DFT results

BaSrInTaO6 (space group I4/mmm) by MACE-MPA-0 (machine-learned potential) (remark: doubtful: the cell and its end members may not have kept one structure) -> mixing energy relative to Ba2InTaO6 and Sr2InTaO6 in the P4/mmm structure 3.678 meV atom⁻¹